{"formula": "the gas-phase dissociative ionization e⁻ + nBuNH2 → nPr + CH2NH2⁺ + 2 e⁻", "case": "parent molecule: butylamine", "xc": "B2GP-PLYP-D3(BJ)//ωB97X-D3(BJ)", "remark": "this method's mean absolute error is over its lab check's limit", "thermochemical threshold E_th(0 K) [eV]": 9.57}
{"formula": "the aqueous cleavage of the Ge-S bond of GeH2(OH)-SGeH3 (a cluster model of GeS2) by OH⁻", "case": "3 further explicit waters, etchant at 1 mol/L, associative path", "xc": "r2SCAN-D4/SMD//B3LYP-D4", "remark": "this method missed its lab check", "Gibbs free energy of the reactant complex relative to the separated reactants at 25 °C [kJ mol⁻¹]": -0.2, "Gibbs free energy of the first transition state (Ge-O bond formation and H transfer) relative to the separated reactants at 25 °C [kJ mol⁻¹]": 31.4, "ΔG(separated reactants → intermediate adduct) at 25 °C [kJ mol⁻¹]": 9.7, "relative free energy of the product complex (PC) at 25 °C, with the sum of the isolated reactants set to zero [kJ mol⁻¹]": -10.5}
{"formula": "CH3Cl adsorbed on Al-terminated Al3Ti(110)", "xc": "detailed balance with unit sticking on optB88-vdW//rev-vdW-DF2", "remark": "the same calculation in rev-vdW-DF2 missed its lab check on binding energies", "log10 of the rate constant for desorption in s⁻¹ at 200 °C": 11.2, "log10 of the rate constant for desorption in s⁻¹ at 300 °C": 11.7, "log10 of the rate constant for desorption in s⁻¹ at 400 °C": 12.0}
{"formula": "atomic H adsorbed on α-cristobalite SiO2(101) with 4.9 Si-CH3 per nm²", "case": "coverage of 0.61 nm⁻²", "xc": "RPBE-D3//r2SCAN+rVV10", "remark": "not checked against measurements; at best metastable, as a reacted form is lower in r2SCAN+rVV10", "adsorption energy, negative when adsorption is favourable [eV]": -0.06, "adsorption energy per half H2 molecule consumed, free H2 as reference [eV]": 2.23}
{"formula": "amorphous indium gallium oxide with an atomic In:Ga ratio of 2:1", "case": "O atom (bonded to 3 In and 1 Ga; 3.33 Å from the defect) at an O vacancy (charge +2; the missing O was bonded to 1 In and 2 Ga; nearest metals Ga at 2.1 Å, In at 2.4 Å, Ga at 2.6 Å, In at 3.3 Å and In at 3.3 Å)", "xc": "HSE06 on r2SCAN geometries", "remark": "such values missed their lab check; a learned potential made the glass", "¹⁷O QCC (C_Q) [MHz]": 1.55}
{"formula": "a (001) superlattice of rutile TiO2 and HfO2", "case": "1 and 1 cation planes in turn, stress-free, space group Cmm2", "xc": "PBEsol", "remark": "not checked against measurements; its symmetry isn't settled; a negative frequency is imaginary", "lowest non-acoustic phonon frequency at the gamma point (24-atom cell, LO-TO splitting omitted) [1/cm]": -11, "maximum optical phonon frequency at Γ (24-atom cell, LO–TO splitting neglected) [1/cm]": 812}
{"formula": "clean Ru(0001)", "case": "surface Ru atom (bonded to H and 9 Ru; level with the adsorbate-free surface's top heavy atom; one of 2 alike) beside reacted (benzene)(1,3-cyclohexadiene)ruthenium (split into C12H13Ru (on Ru) and H (on Ru)), surface coverage 0.99 nm⁻²", "xc": "r2SCAN+rVV10", "remark": "other products may be lower", "Ru-H bond distance [angstrom]": 1.90, "min. Ru-Ru bond distance [angstrom]": 2.57, "maximum bond distance r_max(Ru–Ru) [angstrom]": 2.73}
{"formula": "ScAu2", "sg": "#139", "xc": "r2SCAN + Boltzmann transport with electron-phonon scattering", "remark": "this method missed its lab check", "ρ_ph along the a axis at 295 K [uOhm cm]": 9.44, "c-axis phonon-limited resistivity at 295 K [uOhm cm]": 11.1, "resistivity due to phonon scattering at T = 295 K (1/σ_avg, with σ averaged over directions) [uOhm cm]": 9.93, "λ_mfp at 295 K, from ρλ/ρ_e-ph [nm]": 16.3}
{"formula": "pyridine adsorbed on bare Si(100), with buckled dimers (p(2×2))", "case": "not dissociated, surface concentration 0.85E14 cm-2", "xc": "CCSD(T)-corrected RPA+rSE//r2SCAN+rVV10", "remark": "this method missed its lab check", "adsorption energy, negative when adsorption is favourable [eV]": -1.96}
{"formula": "polar Pca2₁ phase of Hf0.5Zr0.5O2 with 6.25 cat.% Ga and compensating vacancies on 1.56% of O sites", "case": "(111) film with ε_xx = ε_yy = 0% in the film plane, one Hf15Zr15Ga2O63 SQS supercell, homogeneous reversal via space group Pbcm, O atoms traversing the cation planes", "xc": "r2SCAN+rVV10", "remark": "not checked against measurements", "transition-state energy for polarization switching, relative to the initial polar state [meV per formula unit]": 142.0, "energy of the polarization-reversed state with respect to the starting state, for a fixed dopant arrangement [meV per formula unit]": 7.6, "spontaneous polarization P_s (half the switched charge along c) [μC/cm²]": 71.3, "P_s along the film normal [μC/cm²]": 41.5}
{"formula": "initially clean a-InGaZnO4 after O → 2 F exchange at 3.4 O sites per nm²", "case": "cell area 1.16 nm²", "xc": "r2SCAN+rVV10", "remark": "a rebuilt layer, which a real surface needn't reach; one patch of a glass that a learned potential made", "E_vac(modified) − E_vac(unmodified), each relative to the potential deep in the slab [eV]": 0.83}
{"formula": "parallel-plate capacitor of wurtzite-type Al0.67Sc0.33N(0001) with both Pt(111) plates grounded", "case": "8 cation planes thick, ordered alloy with zigzag chains of the rarer cation, fcc Pt strained to fit the film, abrupt single-domain model, with 2/3 N added for each outermost cation at its top interface, polarized away from the top interface", "xc": "r2SCAN+rVV10", "remark": "the same calculation in HSE06 missed its lab check; an electrode reconstructed", "n-type SBH (polarization away from the interface) [eV]": 2.33, "Φ_n (P pointing toward the interface) [eV]": 2.13, "φ_Bp at the interface where P points from the electrode into the film [eV]": 0.94, "p-type SBH (polarization into the interface) [eV]": 1.14}
{"formula": "gaseous RuI(CO)2", "case": "name: dicarbonyliodoruthenium", "xc": "ωB97X-D3(BJ)", "net Hirshfeld charge on the Ru atom [e]": 0.35, "net Hirshfeld charge on the I atom [e]": -0.27, "minimum Hirshfeld charge on a single CO ligand [e]": -0.05, "highest Hirshfeld charge on any carbonyl ligand [e]": -0.03, "Hirshfeld atomic spin population of ruthenium": 0.99, "Hirshfeld atomic spin population of iodine": 0.01}
{"formula": "cleavage of the Ir(CO)–N2 bond in gas-phase Ir(CO)(N2)", "xc": "PBE0-D3(BJ)//ωB97X-D3(BJ)", "remark": "not checked against measurements", "BDE(0 K) [eV]": 1.22}
{"formula": "elementary step BHBr* + * → BH* + Br* on W(110)", "xc": "r2SCAN+rVV10//rev-vdW-DF2", "remark": "the same calculation in rev-vdW-DF2 missed its lab check", "energy barrier for the surface reaction from the adsorbed initial state [eV]": 0.17}
{"formula": "gaseous SnClI2⁺", "case": "singlet, cation of: chlorodiiodotin", "xc": "ωB97X-D3(BJ)", "E_ZPE [eV]": 0.073}
{"formula": "amorphous Ta2O5 with 4.7 OH per 100 Å² of surface", "case": "reaction [C2H3O2]H* + Ru(EtCp)2 → [C2H3O2]Ru(EtCp)* + EtCpH (Ru(EtCp)2 = bis(ethylcyclopentadienyl)ruthenium) at a full inhibitor layer of acetic acid (bound by AcOH + OH* → C2H3O2* + H2O; 3.9 per nm²), less one molecule per cell,, 1.27 nm² slab cell, gas phase at 10 Pa", "xc": "transition-state theory on rev-vdW-DF2//r2SCAN+rVV10", "remark": "not checked against measurements; from a constrained structure, not a true saddle; one patch of a glass that a learned potential made; the slab has a lower form; with estimated vibrations", "log₁₀ of the net reaction rate per surface site (s⁻¹) at 150 °C, side reactions ignored": -14.7, "log₁₀ of the net reaction rate per surface site (s⁻¹) at 250 °C, side reactions ignored": -12.2, "log₁₀ of the net reaction rate per surface site (s⁻¹) at 350 °C, side reactions ignored": -10.6}
{"formula": "polar Pca2₁ phase of ZrO2 with 3.12 cat.% Ba and compensating vacancies on 1.56% of O sites", "case": "(111) film, equibiaxial strain +1%, one SQS realization, cell contents Zr31BaO63", "xc": "r2SCAN+rVV10", "volume per cation site [Å^3]": 34.59, "⟨δ_polar⟩ of the anions from fluorite sites [angstrom]": 0.281, "(σ_xx + σ_yy)/2 with z along the plane normal, tensile positive [GPa]": 3.0}
{"formula": "wurtzite-type AlN(0001) capacitor with Co-terminated CoAl(001) electrodes at zero bias", "case": "8-cation-layer film, CoAl electrodes (CsCl structure) strained to the film's lattice, monodomain, sharp interfaces", "xc": "PBEsol on r2SCAN+rVV10 geometries", "remark": "the same calculation in HSE06 missed its lab check", "n-type SBH (polarization away from the interface) [eV]": 2.63, "Φ_n (P pointing toward the interface) [eV]": 2.12, "φ_Bp at the interface where P points from the electrode into the film [eV]": 1.57, "p-type SBH (polarization into the interface) [eV]": 2.08}
{"formula": "amorphous Zr61Ni39 with one nickel atom removed", "case": "site average", "xc": "PBEsol on r2SCAN geometries", "remark": "not checked against measurements; a learned potential made the glass; only 2 sites gave a value; sites were chosen for an easy hop of the host's atom", "ΔE‡ for a neighboring Ni atom hopping into the vacancy [eV]": 0.26}
{"formula": "Ba–Pb pair (neutral atoms, isolated)", "case": "lowest-lying state found, classical elastic scattering, repulsive part of the interaction, vs. relative kinetic energy", "xc": "scalar-relativistic Hartree-Fock", "remark": "not checked against measurements", "momentum transfer cross-section σ_mt at a collision energy of 100 eV [Å²]": 6.66, "momentum transfer cross-section σ_mt at a collision energy of 300 eV [Å²]": 4.19, "momentum transfer cross-section σ_mt at a collision energy of 1000 eV [Å²]": 2.41, "momentum transfer cross-section σ_mt at a collision energy of 3000 eV [Å²]": 1.34}
{"formula": "beta-Si3N4", "sg": "P63/m", "case": "Nb on Si's site, net spin 0 μB at charge -3 and 1 μB at charge -4, in a metastable form at charge -3", "xc": "DD-r2SCAN", "remark": "one charge is never the lowest (negative U); an unsure charge correction", "ε(-3/-4) − E_v [eV]": 5.49, "E_c − ε(-3/-4) [eV]": 1.46}
{"formula": "gaseous FeCpCl(CO)⁺", "case": "quartet, cation of: carbonylchloro(cyclopentadienyl)iron", "xc": "ωB97X-D3(BJ)", "net Hirshfeld charge on the Fe atom [e]": 0.33, "Hirshfeld partial charge on the cyclopentadienyl (Cp) ligand [e]": 0.53, "net Hirshfeld charge on the Cl atom [e]": -0.11, "net Hirshfeld charge on coordinated CO [e]": 0.25, "Hirshfeld atomic spin population of iron": 2.87, "Hirshfeld spin population on the Cp ligand": -0.12}
{"formula": "the gas-phase reaction SiH3Br → SiH2 + HBr", "xc": "RPBE//PBE0-D3(BJ)", "remark": "not checked against measurements", "enthalpy of reaction at 298 K [kJ mol⁻¹]": 291.3}
{"formula": "graphite(0001)", "case": "one impact of a neutral 5 eV Ar atom, incident at 60° from the normal, on a line that passes 1.62 Å from C at the top and 0.99 Å from C at the top, slab at 0 K, at the moment of the greatest force on the projectile", "xc": "RPBE on r2SCAN geometries", "remark": "not checked against measurements; one trajectory, not a mean", "potential energy referenced to the undisturbed surface and a distant projectile [eV]": 1.12}
{"formula": "F at the Σ3(111)[1-10] symmetric tilt CTB of fcc Cu", "case": "Cu-site substitution, solute areal density 3.01 nm⁻²", "xc": "r2SCAN + Landauer transport", "remark": "this method missed its lab check on pure metals' clean boundaries; the solute hardly binds there; the solute's site lies off the boundary plane; may not be converged", "RA_doped − RA_clean [fΩ m²]": 0.325, "area-normalized resistance [fΩ m²]": 0.351, "average probability of electron reflection [%]": 28.1, "Landauer G/A [×10¹⁵ S/m²]": 0.8018}
{"formula": "O vacancy occupied by two H in amorphous In-Zn oxide with In:Zn = 1:5", "xc": "DD-PBE0", "remark": "a learned potential made the glass; not checked against measurements", "site-to-site standard deviation of the H incorporation energy into the vacancy from H2 gas, per H, q = 0 (empty) and q = 0 (filled), E_F at the CBM [eV]": 0.14, "site-to-site standard deviation of the H incorporation energy into the vacancy from H2 gas, per H, q = +2 (empty) and q = 0 (filled), E_F at the CBM [eV]": 0.20}
{"formula": "polar orthorhombic (Pca21) HfO2 with Be on 3.12% of the cation sites and compensating vacancies on 1.56% of the O sites", "case": "stress-free, one quasi-random Hf31BeO63 cell", "xc": "r2SCAN+rVV10", "remark": "not checked against measurements", "mean optical dielectric constant": 4.65}
{"formula": "zincblende gallium arsenide", "case": "complex formed by As-site Si and H in an interstitial position, defect charge 0, pseudo-C_3v configuration", "xc": "r2SCAN", "H-Si bond distance at the defect in the 64-site cell with one k-point [angstrom]": 1.526, "net μ_spin [Bohr magnetons]": 0}
{"formula": "zinc telluride", "sg": "#216", "case": "Zn-site Si", "xc": "DD-RSH-CAM", "remark": "spin-orbit coupling matters here, and is left out; a charge may not be stable", "ε(+2/+1) − E_v [eV]": 1.18, "E_c − ε(+2/+1) [eV]": 1.62, "ε(+1/0) − E_v [eV]": 1.19, "E_c − ε(+1/0) [eV]": 1.61}
{"formula": "the gas-phase dissociative ionization e⁻ + InMe(NMe3) → InMe⁺ + NMe3 + 2 e⁻", "xc": "B2GP-PLYP-D3(BJ)//ωB97X-D3(BJ)", "remark": "not checked against measurements", "thermochemical threshold E_th(0 K) [eV]": 7.84}
{"formula": "gas-phase protolysis Ir(EtCp)(chd) + HCl → Ir(chd)Cl + EtCpH", "case": "EtCpH: 1-ethylcyclopentadiene, chd: 1,3-cyclohexadiene", "xc": "PW6B95-D3(BJ)//ωB97X-D3(BJ)", "remark": "the same calculation in ωB97M-V missed its lab check on transition metals' reaction enthalpies", "ΔH_rxn at 298 K [kJ mol⁻¹]": 104.8}